| Compound | Space group | Case | Theory | Remark | Result |
|---|---|---|---|---|---|
| the aqueous reaction H2O + TiF3(NH2) → NH3 + TiF3(OH) | - | undissociated molecules at 1 mol/L in pure water, no explicit solvent | ωB97M-V/SMD//B3LYP-D4 | checked against only a few measurements | Gibbs free energy of reaction at 25 °C -52.6 kJ mol⁻¹; electronic energy of reaction -44.9 kJ mol⁻¹ |
| (2×2) N-adatom reconstruction of AlN(0001) (otherwise H-covered) | - | reaction OH* + H* → H2O(g) (recombinative desorption) at an adatom and the nearest rest atom (N-H and Al-OH), surface supercell of 1.00 nm² | rev-vdW-DF2//r²SCAN+rVV10 | r2SCAN+rVV10 missed its lab check on barriers; other bonds change too; the saddle may be that of another motion | reverse reaction barrier relative to the adsorbed product state 1.09 eV; overall kinetic barrier for reaction and desorption (largest cumulative climb between any state and a later one) 4.06 eV |
| hexagonal AlTi₂C | P6₃/mmc | palladium interstitial defect (Pdᵢ) | optB86b-vdW on r²SCAN geometries | not checked against measurements | Pd defect formation energy (reference: elemental bulk Pd) -0.18 eV |
| hydroxylated α-Al₂O₃(0001) with 15.3 bridging OH per nm² | - | reaction O-H* + YCp3 → O-Y(C5H5)2* + CpH (first ligand exchange), simulation cell of area 1.37 nm² | r²SCAN+rVV10 | - | highest occupied orbital energy E_HOMO of the unreacted slab (vacuum level at zero) -5.57 eV; vacuum-aligned lowest empty level of the slab before the surface reaction -0.60 eV; highest occupied level of the slab relative to the vacuum level after the reaction and removal of any gaseous product -5.08 eV; E_LUMO of the reacted slab vs. vacuum (any gas-phase product removed) -1.83 eV |
| clean Rh(111) single-crystal surface | - | ordered monolayer of the alkyne C8H6 (R-C≡CH → RCC* + ½ H2, R = phenyl), packing density 4.6 molecules/nm², 2 per supercell | BEEF-vdW on rev-vdW-DF2 geometries | this kind of calculation missed its lab check; such changes were mostly too negative | change in work function after coating (Δφ) -1.43 eV |
| rutile GeO₂ | P4₂/mnm | substitutional silicon impurity at the germanium site next to a hydrogen interstitial defect (Si_Ge–Hᵢ), charge +1, Cs symmetry, local vibrational mode: the 3rd highest of 4, a bend or wag of H across its bond to O | DFT (r2SCAN) | - | change in harmonic vibrational frequency on ¹⁸O labelling of one ¹⁶O lying 0.99 Å from the H of the defect -4.3 cm⁻¹ |
| bare θ-TaN(0001), ending in Ta | - | ordered monolayer of the carboxylic acid C7H6O2 (R-COOH → RCOO* + ½ H2, R = phenyl), packing density 4.48 molecules/nm², 2 per supercell | optB88-vdW on rev-vdW-DF2 geometries | not checked against measurements; noisy by about 0.05 eV | Φ_bare 5.26 eV |
| orthorhombic Hf₀.₅Zr₀.₅O₂(100) slab supported on non-crystalline SiO₂ | - | Si atom (bonded to 3 O at 1.74 to 1.93 Å; 3.2 Å from the defect's centre; 1.1 Å into the amorphous SiO2 from the interface) at an O vacancy with 2 La in place of Hf and Zr beside it (charge -2; 0.8 Å into the orthorhombic Hf0.5Zr0.5O2 from the interface) in a stack | r²SCAN ΔSCF on HSE06 geometries | atoms' shifts narrowly missed their lab check; one small model of the interface; the alloy is an ordered stand-in; the frozen core made Si's shifts 12% too large in test molecules | Si 2p BE shift (reference: mean peak position inside the amorphous SiO₂, defect absent) -2.50 eV |
| uncovered (0001) face of rhenium | - | C atom (in C3H9Si; bonded to 3 H and Si, and to Re of the surface) of the adsorbed product of the step SiMe3(NMe2) → SiMe3* + NMe2*, coverage = 0.95/nm2 | RPBE ΔSCF on r²SCAN+rVV10 geometries | its lab check passed, but had no case like this; the product may have lower forms | C 1s binding energy (referenced to the Fermi level, calibrated to one measured line) 283.74 eV |
| W replacing Si at the CoSi₂(111)/graphene-bilayer coincidence interface (Si-terminated CoSi₂) | - | a single solute atom per 1.10 nm², 3:7 in-plane cell ratio, misoriented by 10.9°, graphene strained 0.1%/0.1% | RPBE+D4 | not checked against measurements; an idealized interface, with no sites tried inside the graphene | lowest segregation energy, referenced to a substitutional site in bulk CoSi₂ (negative values favour segregation) -0.25 eV |
| uncovered (111) face of copper | - | C atom (bonded to O and 3 C) of intact adsorbed tBuOH, coverage = 1.14/nm2 | r²SCAN on r²SCAN+rVV10 geometries | - | Bader atomic charge q(C) in the electronic ground state 0.46 e |
| ZrO₂ with the monoclinic P21/c structure and dual cation substitution by Si (3.12%) and Sn (3.12%) | - | fully relaxed, single Zr₃₀SiSnO₆₄ SQS | r²SCAN+rVV10 | not checked against measurements | energy relative to the polar o-phase (Pca2_1) -30.3 meV per formula unit |